AgIn3Sb3 (I4mm), at a pressure of 3 GPa by BEEF-vdW -> calculated bandgap energy 0.0 eV